Calculated properties

## TaCrGe, (10-10) film, about 12 Å thick (on the ordered crystal's own axes)
DFT (PBEsol) results
net spin moment: 0.24 μB per atom

## Ti4Ni7Ge6 (Im-3m, No. 229), Co_Ni (6-fold site), 1 in 14
DFT-LDA results
D(E) averaged from about 0.4 eV below to about 0.4 eV above EF: 0.879 states/eV per atom

## Ta4SiSe8 (F-43m, No. 216), Sb_Si, 1 in 4
vdW-DF3-opt2 results
D(E) averaged from about 0.4 eV below to about 0.4 eV above EF: 0.552 states/eV per atom

## tetragonal strontium hafnate, W_Hf, 1 in 6
CAM-B3LYP results
remark: doubtful: the moment doesn't fit the electron count, so bands are partly filled on this k-mesh
calculated largest spacing between adjacent energy levels near the Fermi level: 3.571 eV
calculated HOMO-LUMO energy gap ΔEHL: 0.000 eV
cell spin magnetic moment: 1.5 μ_B
maximum spin magnetic moment on a single atom: 1.124 μ_B
measured: undoped SrHfO3 (cubic perovskite, Pm-3m): band gap 6.1 eV

## Sc2BiO (P4/nmm, No. 129)
HSEsol results
D(E) averaged from about 0.2 eV below to about 0.2 eV above EF: 0.353 states/eV per atom

## TiTa2Nb3C3 (R3, No. 146), neutral N_i, 36-atom cell, from the pure elements
DFT (PBEsol) results
defect formation energy: -2.92 eV

## Ni2SnSb (Pbcm, No. 57)
PBEsol+DMFT results
largest lasting magnetic moment of any d shell in the paramagnetic regime: 0.057 μ_B
highest instantaneous on-site magnetic moment of the d electrons: 0.965 μ_B
quasiparticle mass renormalisation: 1.219

## LaHfSbO6(11-20) surface (P312, No. 149), 8.1 Å film
DFT (PBEsol) results
VBM depth below vacuum: 6.75 eV